First-principles data

[r2SCAN meta-GGA] CoRhO3 (R3c): bulk modulus K = 262 GPa
[r2SCAN meta-GGA] Na3NO4 (R3c): net spin moment = 0.00 μB per atom